First-principles data

Co2Ag2In3Sb3 (space group P3m1) by GGA-PBEsol → density of states within about 0.2 eV of the Fermi level 0.539 states/eV per atom
La4As2SbBi (space group P2/m) by r2SCAN meta-GGA → density of states within about 0.2 eV of the Fermi level 0.076 states/eV per atom
L21 SnRu2Zr by GGA-PBEsol → density of states within about 0.2 eV of the Fermi level 0.114 states/eV per atom
ZrTaHf6 (space group Amm2) by HSE06 hybrid DFT → density of states within about 0.2 eV of the Fermi level 0.638 states/eV per atom
BaPbNCl (space group Pmm2) by TPSS → density of states within about 0.2 eV of the Fermi level 0.276 states/eV per atom, mean Fermi velocity 3.827 10⁵ m/s
NiLaO4 (space group P-1) by optB88-vdW → density of states within about 0.2 eV of the Fermi level 0.569 states/eV per atom, spin polarisation near the Fermi level -69.87 %, largest spin moment on one atom 0.475 μB
Sc2Ru4GaZn (space group P4/mmm) by AM05 → density of states within about 0.2 eV of the Fermi level 1.132 states/eV per atom
Au2In2Sb (space group P3m1), at 3 GPa by WC → density of states within about 0.2 eV of the Fermi level 0.392 states/eV per atom
Co2B3 (space group P63/mmc), on the lattice of Ru2B3 by TASK → density of states within about 0.2 eV of the Fermi level 0.699 states/eV per atom
trigonal BaSi2 (space group P-3m1), -3% uniaxial strain along [1-100], other dimensions held by GGA-PBEsol → density of states within about 0.2 eV of the Fermi level 0.353 states/eV per atom, mean Fermi velocity 6.018 10⁵ m/s, energy relative to the unstrained cell 9.306 meV/atom, uniaxial stress, positive in tension -4.090 GPa
LaZr2Pb (space group Cmcm) by r2SCAN+SOC → density of states within about 0.2 eV of the Fermi level 0.844 states/eV per atom
AgPt6Zr (space group P4/mmm), -2.4% biaxial strain in the (001) plane by MS-PBEl → density of states within about 0.2 eV of the Fermi level 0.769 states/eV per atom, energy relative to the unstrained cell 18.59 meV/atom, mean in-plane stress, positive in tension -8.538 GPa